Computed values

With GGA-PBEsol, we obtain for hexagonal BaLaZn4 intermetallic [P6/mmm] (remark: without LO-TO splitting) a highest zone-center phonon of 158 cm-1.
With r²SCAN+rVV10, we obtain for Hf3TeS2H3Br3 [Cm] a formation energy of -1.4 eV/atom.
Calculations on tetragonal calcium zinc oxide (CaZnO2) [P-4m2] with PBEsol0+SOC yield a theoretical band gap of 3.3 eV.
With r²SCAN+D3(BJ), we obtain for trigonal Pt4S3Se5 [P3m1] (+2% biaxial strain in the (0001) plane) (remark: without LO-TO splitting) a highest zone-center phonon of 311 cm-1.
With SevenNet-0 (machine-learned potential), we obtain for CdNbNi2 [P4/mmm] (on the lattice of CdNbPt2) (remark: without LO-TO splitting) a highest zone-center phonon of 216 cm-1.
Calculations on hexagonal tantalum niobium carbide (TaNb5C6) [P-6] with PET-OMAD-S (machine-learned potential) yield a formation energy of -0.2 eV/atom.
Calculations on triclinic Cs2Au2HfSe3S [P1] with GGA-PBEsol yield a bulk modulus of 29 GPa.
Calculations on Rb2InSbTe4 [P2/m] with GGA-PBEsol (remark: doubtful: the gap is so narrow that the bands may be inverted) yield a hole mass (harmonic mean over directions) of 0.647 m_e.
Calculations on monoclinic Al6AsPS4 [C2/m] (on the lattice of Sc6AsPS4) with HSE yield a density of states within about 0.4 eV of the Fermi level of 0.256 states/eV per atom.
Calculations on SrAg2GaS4 [I-42m] with WC yield a theoretical band gap of 0.0 eV.
With PET-MAD-S 1.6 (machine-learned potential), we obtain for monoclinic InSnI2Br [Cm] a transverse speed of sound in a polycrystal of 1.049 km/s and an elastic Debye temperature of 100.8 K.
With r²SCAN, we obtain for tetragonal YCr2SiP [I4mm] (remark: not the ground state) a magnetic moment of 1.0 μB/atom.